Computed values

crystal	case	theory	remark	trap energy ET − EV for the +1/-1 transition, with respect to the a-HfO2 valence band [eV]
interstitial H near the interface of amorphous HfO2 on amorphous Al2O3	2.7 Å into the amorphous HfO2 from interface 1, bonded to 1 O at charge +1, bonded to 2 Hf at charge -1	r2SCAN	one site in one model; includes a wider rearrangement of the stack; its depth differs with its charge; the same calculation in HSE06 missed its lab check	2.76